Relaxed structures from a DFT study of an As vacancy near the interface of Al2O3 on In0.5Ga0.5As(110)

They can include metastable forms and reference structures, such as a clean host or a free molecule. Learned potentials proposed many of the starting structures, and made any amorphous part.

A periodic cell (Al60As53Ga30H4In24O90, charge -1), relaxed in r2SCAN:
261
Lattice="11.849 0 0 0 12.4576 0 0.4713 -0.3127 30.4117" pbc="T T T"
As 1.697 4.1 0.158
As 1.668 8.201 0.228
As 7.399 8.261 0.207
As 1.68 12.404 0.322
As 7.847 4.149 0.448
Ga 3.143 6.16 0.508
Ga 9.106 1.907 0.666
Ga 8.937 6.459 0.697
Ga 8.973 10.039 0.743
As 7.762 12.28 0.823
Ga 2.806 2.067 0.878
Ga 2.777 10.268 0.851
H 8.571 12.296 2.105
In 0.282 4.095 2.381
In 6.172 4.136 2.542
In 0.335 8.187 2.5
In 6.108 8.178 2.503
In 0.23 12.331 2.522
As 10.533 2.001 2.646
As 4.511 2.083 2.634
As 4.483 6.13 2.604
As 10.493 6.168 2.581
As 4.45 10.22 2.643
As 10.503 10.214 2.639
In 5.893 12.36 2.746
As 1.753 4.066 4.602
As 7.697 8.182 4.608
Ga 3.132 2.006 4.719
Ga 9.061 1.959 4.684
As 7.73 4.055 4.656
Ga 3.186 6.103 4.694
Ga 9.111 6.134 4.678
As 1.794 8.165 4.701
Ga 3.129 10.252 4.742
Ga 9.066 10.252 4.66
As 1.794 12.35 4.652
As 7.663 12.336 4.707
As 10.431 1.938 6.746
In 0.182 4.012 6.71
In 6.127 8.156 6.725
As 10.453 10.252 6.689
In 0.196 12.335 6.736
As 4.52 1.961 6.773
In 6.146 4.027 6.773
As 4.518 6.084 6.761
As 10.451 6.1 6.765
In 0.204 8.172 6.809
As 4.524 10.237 6.773
In 6.111 12.333 6.835
As 1.758 3.979 8.81
Ga 3.11 6.058 8.801
As 7.737 8.162 8.792
Ga 3.138 10.234 8.834
Ga 9.105 10.243 8.753
As 1.785 12.313 8.818
Ga 3.164 1.923 8.86
Ga 9.111 1.928 8.863
As 7.753 4.009 8.851
Ga 9.11 6.098 8.87
As 1.765 8.148 8.947
As 7.738 12.319 8.877
As 4.523 6.018 10.801
In 6.08 8.105 10.832
As 4.592 10.246 10.819
As 10.453 10.228 10.786
As 4.54 1.895 10.932
As 10.453 1.897 10.947
In 0.193 3.982 10.934
In 6.144 3.955 10.934
In 0.238 12.289 10.948
As 10.424 6.05 10.991
In 6.209 12.305 11.024
In 12.01 8.15 11.106
Ga 3.243 6.031 12.882
As 7.608 8.034 12.909
Ga 9.18 9.983 12.884
Ga 3.338 10.328 12.917
Ga 3.162 1.918 13.016
As 1.803 4.02 13.009
As 1.846 12.294 13.025
Ga 9.087 1.825 13.058
As 7.676 3.89 13.059
Ga 8.988 5.99 13.066
As 2.003 8.207 13.12
As 7.811 12.16 13.101
In 10.644 9.334 14.946
In 11.799 11.929 14.892
As 10.622 1.856 14.992
In 11.906 4.13 15.004
As 4.506 6.015 14.973
In 6.089 8.095 15.05
As 4.728 10.314 14.98
As 4.523 1.864 15.139
As 10.397 6.323 15.055
In 6.085 3.918 15.171
In 6.381 -0.089 15.341
As 1.343 8.34 15.505
Ga 2.541 6.25 16.418
Ga 2.845 10.107 16.482
Ga 9.063 10.052 16.862
As 1.664 12.251 16.95
Ga 2.861 1.929 16.973
As 7.962 3.687 17.044
Ga 8.953 5.927 17.001
Ga 9.663 1.663 17.282
As 1.46 4.165 17.259
As 7.5 7.91 17.25
As 7.954 -0.179 17.422
H 3.141 9.351 17.962
O 3.193 6.722 18.165
H 7.239 3.736 18.395
O 10.394 9.911 18.374
O 10.809 2.83 18.469
O 3.388 1.485 18.906
O 9.921 5.543 18.884
O 10.508 0.492 19
O 4.85 4.16 19.027
Al 11.292 4.45 19.094
Al 3.614 5.38 19.247
Al 10.963 11.335 19.216
Al 2.105 0.163 19.282
Al 3.713 8.031 19.256
O 5.106 9.145 19.48
Al 6.969 8.482 19.575
O 7.996 9.904 19.687
Al 9.678 9.129 19.784
O 0.758 11.218 19.781
O 8.712 7.702 19.938
Al 11.171 1.837 19.951
Al 3.952 2.781 19.956
O 6.228 11.646 20.048
Al 6.148 4.118 20.245
O 2.697 4.151 20.201
Al 8.927 6.059 20.249
O 3.193 11.296 20.202
O 1.102 1.389 20.265
O 4.422 6.65 20.252
O 2.176 8.42 20.251
Al 4.848 10.658 20.342
O 5.866 2.393 20.355
O 0.649 5.763 20.405
O 7.254 5.463 20.475
Al 1.866 10.149 20.547
Al 6.272 0.772 20.711
O 11.215 8.559 20.738
Al 8.04 11.265 20.719
O 10.957 3.635 20.755
O 10.02 10.795 20.785
Al 0.745 7.444 20.914
O 8.004 0.602 21.076
O 6.58 8.02 21.33
Al 5.755 6.423 21.443
Al 1.59 4.657 21.473
O 10.645 1.211 21.667
O 3.522 2.212 21.656
Al 1.842 1.827 21.788
O 5.287 4.608 21.766
O 9.773 5.963 21.875
Al 11.142 9.998 21.986
O 5.236 0.483 22.062
O 4.949 10.249 22.11
Al 8.988 1.451 22.207
Al 10.195 4.246 22.234
O 1.166 10 22.163
O 7.715 10.537 22.371
O 1.116 3.233 22.524
Al 6.422 9.293 22.52
O 8.737 3.183 22.6
O 2.548 5.488 22.701
O 0.526 7.129 22.725
O 1.403 0.537 22.952
Al 11.455 0.464 23.043
Al 4.799 2.037 22.965
Al 10.578 7.207 22.984
O 5.08 6.675 23.053
O 10.383 8.935 23.209
Al 4.747 11.678 23.23
Al 4.258 5.085 23.253
O 11.021 11.291 23.311
O 8.907 0.485 23.694
O 11.116 4.43 23.717
Al 1.938 9.721 23.722
O 2.852 8.236 23.831
O 6.435 2.036 23.873
Al 1.922 6.673 23.908
Al 7.935 11.425 23.921
O 4.263 3.485 24.008
O 4.075 0.8 24.14
Al 7.596 3.361 24.092
O 3.179 10.961 24.129
O 6.127 8.752 24.154
O 6.241 11.751 24.191
Al 0.45 3.038 24.29
O 11.161 1.602 24.353
Al 4.498 7.69 24.365
Al 2.335 0.602 24.478
O 6.92 4.813 24.634
O 10.101 6.751 24.617
Al 10.694 10.09 24.611
O 2.049 2.281 24.949
O 3.583 6.074 24.879
O 0.675 9.737 24.924
O 8.842 10.341 24.96
Al 6.016 0.753 25.247
Al 9.487 1.322 25.214
O 8.813 2.969 25.34
Al 11.216 5.381 25.255
O 0.888 6.44 25.397
Al 3.685 2.843 25.544
O 12.074 3.882 25.853
Al 6.531 8.548 25.88
O 2.043 -0.15 26.039
O 7.71 0.54 25.958
Al 3.303 11.066 25.969
O 7.508 7.057 26.067
O 4.795 8.222 26.095
Al 9.258 7.072 26.153
O 5.007 1.859 26.319
Al 6.839 5.353 26.273
O 4.906 11.492 26.309
O 10.751 10.355 26.388
Al 3.768 5.658 26.609
O 2.982 4.035 26.712
O 10.19 5.692 26.762
O 2.504 9.75 26.826
Al 0.638 9.984 26.777
Al 8.959 10.139 26.787
O 10.081 1.453 26.864
O 7.116 9.856 26.911
Al 8.976 3.093 27.144
O 5.358 5.487 27.054
Al 1.171 6.853 27.145
Al 1.316 3.706 27.239
O 9.433 8.407 27.286
O 2.891 7.001 27.421
O 7.721 4.352 27.477
Al 3.729 8.603 27.501
O 12.141 8.312 27.589
Al 7.906 0.386 27.723
Al 5.739 10.773 27.686
Al 1.752 0.365 27.811
O 0.934 2.015 27.808
O 0.741 5.301 27.951
O 0.492 11.502 27.956
O 9.055 11.508 27.979
Al 4.953 1.267 28.07
O 3.383 0.619 28.242
Al 11.075 1.891 28.231
O 6.267 -0.077 28.285
O 8.043 2.033 28.271
O 10.395 3.541 28.303
Al 10.853 5.242 28.347
O 4.736 9.604 28.476
Al 10.65 8.282 28.621
Al 10.713 11.513 28.779
Al 6.962 3.363 28.865
O 5.434 2.622 29.014
O 10.522 6.635 29.353
O 10.702 0.74 29.493
O 10.584 9.844 29.48
H 4.683 5.863 29.771

A periodic cell (Al60As53Ga30H4In24O90, net moment 1 μB), relaxed in r2SCAN:
261
Lattice="11.849 0 0 0 12.4576 0 0.4713 -0.3127 30.4117" pbc="T T T"
As 1.655 4.139 0.155
As 1.632 8.243 0.19
As 7.36 8.267 0.191
As 1.639 12.45 0.31
As 7.812 4.15 0.433
Ga 3.098 6.202 0.5
Ga 9.069 1.909 0.652
Ga 8.898 6.458 0.67
Ga 8.938 10.035 0.729
Ga 2.736 10.31 0.823
As 7.725 12.288 0.801
Ga 2.763 2.109 0.875
H 8.533 12.299 2.083
In 0.227 4.14 2.368
In 0.277 8.229 2.443
In 6.12 4.179 2.513
In 6.063 8.222 2.484
In 0.172 12.372 2.497
As 10.485 2.043 2.638
As 4.457 2.131 2.638
As 4.436 6.178 2.599
As 10.438 6.21 2.571
As 4.407 10.27 2.616
As 10.45 10.254 2.642
In 5.847 12.412 2.707
As 1.729 -0.045 4.629
As 1.692 4.133 4.594
As 7.667 4.12 4.64
As 1.737 8.23 4.633
As 7.637 8.253 4.607
As 7.61 -0.043 4.679
Ga 9.009 2.034 4.671
Ga 3.064 2.07 4.711
Ga 3.126 6.168 4.68
Ga 9.041 6.199 4.655
Ga 3.068 10.319 4.7
Ga 9.001 10.325 4.662
In 0.123 -0.032 6.703
In 0.121 4.116 6.699
In 6.071 4.111 6.742
In 6.056 8.247 6.716
In 0.113 8.255 6.695
As 4.465 10.332 6.73
As 10.372 10.345 6.712
In 6.041 -0.028 6.782
As 10.365 2.036 6.753
As 4.443 2.052 6.775
As 4.458 6.173 6.756
As 10.361 6.182 6.753
As 1.731 -0.03 8.776
As 7.643 -0.033 8.846
Ga 9.009 2.041 8.85
Ga 3.067 2.063 8.848
As 1.695 4.132 8.814
Ga 3.088 6.201 8.816
Ga 9 6.179 8.843
As 1.702 8.265 8.787
As 7.65 8.259 8.808
Ga 3.082 10.333 8.777
Ga 9.001 10.343 8.775
As 7.627 4.101 8.86
In 11.983 -0.024 10.844
As 4.484 10.325 10.806
As 10.359 10.364 10.826
In 6.017 -0.018 10.906
As 10.333 2.031 10.949
In 11.931 4.102 10.898
As 4.477 6.211 10.878
As 10.341 6.192 10.936
In 6.119 8.284 10.942
In 11.95 8.274 10.873
As 4.394 2.033 10.96
In 6.035 4.095 10.97
Ga 3.1 10.331 12.822
Ga 3.064 6.166 12.892
As 1.711 8.264 12.942
As 7.547 0.054 13.028
Ga 2.995 1.97 13.047
As 1.707 4.091 12.965
Ga 8.983 6.232 13.042
Ga 9.091 10.552 12.964
As 1.649 12.314 12.978
Ga 8.97 2.068 13.076
As 7.586 4.152 13.113
As 7.724 8.377 13.065
In 11.402 11.602 14.534
As 4.475 10.38 14.884
As 10.563 1.76 14.971
In 11.96 4.035 15.037
As 4.338 6.172 14.999
As 10.486 6.295 15.032
In 5.962 8.239 15.035
In 11.903 8.647 14.981
In 6.115 -0.014 15.249
As 4.31 1.973 15.204
In 5.921 4.06 15.214
Ga 2.559 6.448 16.689
Ga 2.95 10.315 16.78
As 1.383 -0.169 16.872
As 7.947 3.793 16.968
Ga 9.052 5.997 17.014
Ga 2.631 2.033 17.051
As 7.492 7.964 17.202
As 1.337 8.483 17.212
Ga 9.684 1.671 17.292
As 1.406 4.266 17.332
As 7.694 0.104 17.366
Ga 8.476 10.285 17.49
H 3.95 10.509 17.989
O 10.319 10.047 18.199
O 3.542 6.635 18.325
H 7.331 3.9 18.36
Al 11.403 11.44 18.444
O 10.763 2.795 18.486
O 3.38 1.44 18.849
O 10.523 0.41 18.878
O 9.956 5.563 18.873
O 4.993 4.062 19.104
Al 11.297 4.414 19.12
Al 2.143 0.094 19.263
Al 3.801 5.278 19.391
O 8.041 9.963 19.48
Al 3.873 7.845 19.568
Al 7.069 8.459 19.623
O 5.166 9.034 19.564
Al 9.882 9.213 19.74
O 0.777 11.132 19.681
Al 11.169 1.728 19.926
O 8.835 7.787 19.936
Al 4.039 2.667 19.953
O 6.252 11.544 20.053
O 1.114 1.314 20.241
O 2.79 4.069 20.213
Al 9.006 6.116 20.262
Al 4.841 10.608 20.338
O 3.184 11.274 20.256
O 5.948 2.287 20.381
Al 6.269 4.017 20.354
O 0.721 5.697 20.417
O 2.331 8.359 20.372
O 7.353 5.434 20.509
O 4.545 6.493 20.495
Al 1.856 10.09 20.534
O 11.383 8.578 20.638
Al 6.33 0.653 20.734
O 10.957 3.59 20.75
Al 8.173 11.163 20.776
Al 0.823 7.386 20.905
O 9.927 10.619 20.903
O 8.062 0.505 21.07
O 6.7 7.965 21.373
Al 1.669 4.597 21.481
O 10.66 1.139 21.634
O 3.561 2.115 21.633
Al 5.952 6.319 21.584
Al 1.867 1.761 21.767
O 5.473 4.493 21.89
O 9.831 5.946 21.873
Al 11.172 9.965 21.98
O 5.27 0.401 22.071
O 4.939 10.173 22.11
Al 9.011 1.391 22.207
Al 10.211 4.203 22.23
O 1.192 9.988 22.164
O 7.696 10.467 22.38
O 1.158 3.178 22.506
O 8.748 3.13 22.589
Al 6.414 9.245 22.552
O 2.635 5.431 22.701
O 0.583 7.071 22.713
O 1.421 0.487 22.942
Al 11.474 0.409 23.028
Al 4.827 1.96 22.973
Al 10.646 7.145 23.017
O 5.199 6.595 23.149
O 10.455 8.867 23.197
Al 4.754 11.605 23.238
Al 4.338 5.019 23.317
O 11.048 11.243 23.325
O 8.922 0.423 23.69
O 11.145 4.387 23.706
Al 1.966 9.659 23.717
O 2.894 8.174 23.83
O 6.452 1.961 23.881
Al 1.971 6.607 23.909
Al 7.948 11.362 23.93
O 4.271 3.404 24.018
O 4.085 0.732 24.138
Al 7.599 3.295 24.093
O 3.199 10.898 24.143
O 6.125 8.723 24.186
O 6.252 11.677 24.198
O 11.168 1.561 24.323
Al 0.471 2.983 24.282
Al 4.528 7.636 24.403
Al 2.345 0.54 24.476
O 6.92 4.748 24.637
O 10.125 6.695 24.629
Al 10.727 10.028 24.605
O 2.057 2.219 24.948
O 3.61 6.013 24.899
O 0.706 9.67 24.924
O 8.864 10.265 24.95
Al 9.503 1.267 25.209
Al 6.019 0.67 25.264
O 8.825 2.914 25.332
Al 11.235 5.322 25.262
O 0.913 6.381 25.387
Al 3.691 2.776 25.557
O 12.086 3.821 25.849
Al 6.551 8.5 25.904
O 2.053 -0.204 26.044
O 7.727 0.472 25.957
Al 3.321 11.018 25.983
O 7.525 7.003 26.067
O 4.82 8.159 26.13
Al 9.276 7.021 26.163
O 5.017 1.797 26.326
Al 6.852 5.301 26.274
O 4.928 11.453 26.315
O 10.773 10.304 26.379
Al 3.783 5.598 26.635
O 2.992 3.975 26.721
O 10.203 5.637 26.767
O 2.524 9.701 26.839
Al 0.657 9.935 26.776
Al 8.982 10.091 26.781
O 10.102 1.412 26.857
O 7.137 9.813 26.922
Al 8.994 3.044 27.138
O 5.375 5.419 27.071
Al 1.184 6.806 27.137
Al 1.322 3.656 27.243
O 9.448 8.361 27.29
O 2.902 6.948 27.431
O 7.741 4.303 27.467
Al 3.741 8.553 27.525
O 12.15 8.262 27.585
Al 7.923 0.337 27.724
Al 5.757 10.727 27.697
Al 1.762 0.314 27.822
O 0.948 1.968 27.818
O 0.746 5.257 27.944
O 0.502 11.449 27.962
O 9.077 11.462 27.973
Al 4.965 1.211 28.078
O 3.398 0.551 28.244
Al 11.087 1.844 28.235
O 6.286 -0.124 28.295
O 8.052 1.988 28.265
O 10.406 3.494 28.311
Al 10.861 5.196 28.357
O 4.747 9.567 28.49
Al 10.666 8.243 28.625
Al 6.961 3.32 28.844
Al 10.725 11.472 28.784
O 5.437 2.575 29.014
O 10.515 6.594 29.357
O 10.697 0.7 29.498
O 10.584 9.805 29.491
H 4.647 5.897 29.77

A periodic cell (Al60As53Ga30H4In24O90, charge -1), relaxed in r2SCAN:
261
Lattice="11.849 0 0 0 12.4576 0 0.4713 -0.3127 30.4117" pbc="T T T"
As 1.68 4.112 0.175
As 1.67 8.221 0.203
As 7.394 8.271 0.221
As 1.661 12.415 0.328
As 7.835 4.152 0.447
Ga 3.132 6.172 0.518
Ga 9.099 1.918 0.677
Ga 8.927 6.46 0.694
Ga 8.973 10.045 0.757
As 7.755 12.29 0.829
Ga 2.782 2.075 0.9
Ga 2.766 10.284 0.864
H 8.562 12.303 2.111
In 0.266 4.109 2.401
In 6.153 4.143 2.543
In 0.316 8.202 2.462
In 6.102 8.193 2.523
In 0.21 12.341 2.533
As 4.471 6.145 2.617
As 10.475 6.181 2.585
As 10.518 2.014 2.664
As 4.488 2.092 2.656
As 4.441 10.237 2.655
As 10.483 10.225 2.678
In 5.886 12.377 2.76
As 1.732 4.081 4.626
As 7.676 8.201 4.644
Ga 3.105 2.015 4.745
Ga 9.051 1.98 4.714
As 7.706 4.066 4.663
Ga 3.167 6.12 4.707
Ga 9.085 6.146 4.686
As 1.777 8.182 4.65
Ga 9.047 10.271 4.726
As 1.763 12.363 4.668
As 7.65 12.36 4.732
Ga 3.108 10.271 4.75
In 0.166 4.039 6.742
In 0.159 8.198 6.721
As 4.485 1.972 6.805
As 10.404 1.963 6.794
In 6.106 4.039 6.771
As 4.499 6.107 6.78
As 10.412 6.115 6.774
In 6.104 8.185 6.767
As 4.503 10.265 6.785
As 10.409 10.277 6.786
In 0.167 12.349 6.757
In 6.093 12.352 6.859
Ga 3.117 6.106 8.842
As 1.747 8.179 8.806
As 7.714 8.195 8.837
Ga 3.116 10.257 8.844
As 1.747 12.334 8.847
Ga 3.123 1.943 8.898
Ga 9.041 1.947 8.904
As 1.742 4.021 8.855
As 7.678 4.023 8.871
Ga 9.043 6.104 8.871
Ga 9.132 10.261 8.945
As 7.705 12.318 8.915
In 11.934 8.277 10.848
In 11.936 4.001 10.92
As 4.507 6.112 10.89
As 10.385 6.115 10.947
In 6.14 8.191 10.938
As 4.522 10.237 10.888
In 11.95 12.226 10.907
As 4.513 1.891 10.975
As 10.37 1.901 10.992
In 6.069 3.995 10.964
In 6.164 12.271 11.05
As 10.263 10.248 11.118
Ga 3.056 6.105 12.883
As 1.716 8.213 12.91
Ga 3.161 10.243 12.942
Ga 3.088 1.919 13.026
As 1.739 4.011 12.96
Ga 8.964 6.057 13.022
As 1.775 12.281 12.951
Ga 9.002 1.889 13.122
As 7.609 3.977 13.099
As 7.656 8.151 13.096
As 7.664 12.262 13.235
Ga 8.83 10.16 14.146
In 11.714 8.679 14.765
In 11.771 11.786 14.784
As 10.591 1.764 15.017
In 11.979 4.029 15.028
As 4.274 6.063 15.004
As 10.436 6.235 14.982
In 5.931 8.063 15.085
As 4.495 10.253 15.068
As 4.387 1.946 15.177
In 5.956 4.021 15.191
In 6.122 -0.051 15.398
Ga 2.435 6.381 16.619
Ga 2.742 10.002 16.776
Ga 8.742 10.184 16.782
As 1.563 12.23 16.938
Ga 2.727 1.961 16.994
As 7.946 3.762 16.967
Ga 9.003 5.984 16.986
As 0.993 8.304 17.037
As 7.483 7.932 17.22
Ga 9.636 1.675 17.304
As 1.429 4.185 17.32
As 7.801 -0.054 17.448
O 3.429 6.696 18.229
H 3.446 9.505 18.213
O 10.27 10.009 18.157
H 7.314 3.862 18.354
O 10.745 2.84 18.465
O 9.941 5.556 18.843
O 10.489 0.505 18.947
O 3.367 1.474 18.874
O 4.931 4.134 19.054
Al 11.305 4.45 19.072
Al 10.992 11.347 19.063
Al 2.091 0.145 19.268
Al 3.752 5.381 19.332
Al 3.821 8.015 19.349
Al 7.027 8.467 19.614
O 5.224 9.108 19.579
Al 9.718 9.151 19.64
O 8.02 9.905 19.633
O 0.762 11.187 19.724
Al 11.156 1.836 19.933
Al 3.986 2.751 19.931
O 8.77 7.71 19.88
O 6.251 11.63 20.046
O 1.091 1.377 20.247
O 2.761 4.156 20.197
Al 8.973 6.07 20.228
O 3.207 11.293 20.203
Al 6.204 4.086 20.296
O 2.264 8.39 20.297
O 5.901 2.363 20.358
O 0.672 5.742 20.382
O 4.525 6.636 20.358
Al 4.871 10.652 20.358
O 7.316 5.441 20.489
Al 1.882 10.121 20.498
O 11.275 8.594 20.607
Al 6.303 0.745 20.721
O 10.958 3.634 20.734
O 10.055 10.788 20.666
Al 8.089 11.252 20.686
Al 0.769 7.438 20.841
O 8.035 0.587 21.066
O 6.705 7.984 21.387
Al 1.628 4.659 21.453
Al 5.869 6.395 21.515
O 10.65 1.212 21.644
O 3.538 2.191 21.629
Al 1.852 1.822 21.763
O 5.372 4.577 21.819
O 9.805 5.968 21.851
Al 11.161 10 21.894
O 5.248 0.468 22.058
O 1.179 10.009 22.119
O 4.98 10.236 22.118
Al 9 1.452 22.201
Al 10.208 4.246 22.216
O 7.753 10.541 22.342
O 1.138 3.235 22.499
Al 6.466 9.293 22.526
O 8.746 3.185 22.588
O 2.586 5.488 22.682
O 0.548 7.133 22.673
O 1.411 0.536 22.931
Al 11.464 0.459 23.016
Al 4.81 2.028 22.954
Al 10.608 7.202 22.962
O 5.144 6.652 23.099
O 10.403 8.932 23.122
O 11.013 11.284 23.24
Al 4.762 11.666 23.23
Al 4.287 5.08 23.272
O 8.923 0.488 23.687
O 11.129 4.432 23.698
Al 1.951 9.717 23.676
O 2.877 8.236 23.804
O 6.447 2.03 23.863
Al 1.939 6.678 23.875
Al 7.957 11.424 23.896
O 4.267 3.472 24.003
O 4.084 0.794 24.13
Al 7.606 3.356 24.086
O 3.186 10.959 24.109
O 6.144 8.767 24.157
O 6.264 11.747 24.179
O 11.175 1.598 24.33
Al 0.464 3.035 24.271
Al 4.516 7.693 24.364
Al 2.343 0.594 24.458
Al 10.706 10.079 24.545
O 6.937 4.809 24.633
O 10.123 6.77 24.599
O 2.055 2.272 24.935
O 3.587 6.072 24.871
O 0.685 9.729 24.875
O 8.852 10.317 24.919
Al 6.032 0.744 25.241
Al 9.507 1.322 25.206
Al 11.229 5.384 25.236
O 8.826 2.967 25.329
O 0.899 6.446 25.366
Al 3.691 2.83 25.538
O 12.085 3.883 25.832
Al 6.547 8.549 25.876
O 2.044 -0.159 26.019
O 7.728 0.535 25.952
Al 3.31 11.062 25.95
O 7.524 7.057 26.062
Al 9.276 7.082 26.138
O 4.81 8.218 26.09
O 5.017 1.849 26.311
Al 6.853 5.354 26.27
O 10.764 10.363 26.326
O 4.915 11.49 26.287
Al 3.775 5.653 26.6
O 2.99 4.027 26.703
O 10.201 5.695 26.741
Al 0.64 9.987 26.736
O 2.507 9.745 26.799
Al 8.982 10.146 26.753
O 10.1 1.461 26.855
O 7.135 9.863 26.895
O 5.366 5.486 27.043
Al 8.988 3.09 27.135
Al 1.178 6.859 27.118
Al 1.32 3.706 27.222
O 9.451 8.42 27.27
O 2.896 7 27.406
O 7.731 4.346 27.471
Al 3.732 8.603 27.488
O 12.144 8.318 27.562
Al 7.92 0.38 27.716
Al 5.75 10.771 27.666
Al 1.754 0.361 27.79
O 0.942 2.017 27.799
O 0.748 5.306 27.928
O 0.491 11.498 27.939
O 9.08 11.506 27.96
Al 4.956 1.258 28.062
O 3.386 0.602 28.226
Al 11.084 1.895 28.232
O 6.277 -0.082 28.271
O 8.057 2.027 28.265
O 10.406 3.548 28.295
Al 10.86 5.25 28.332
O 4.742 9.607 28.454
Al 10.662 8.29 28.612
Al 10.724 11.515 28.787
Al 6.969 3.354 28.856
O 5.442 2.613 29.001
O 10.522 6.641 29.337
O 10.707 0.744 29.494
O 10.591 9.846 29.487
H 4.674 5.861 29.78
